Calculated properties

- WReSSe₃ [P3m1]: DFT-LDA (remark: doubtful: it includes the strain energy of another functional's geometry) energy of formation -0.5 eV/atom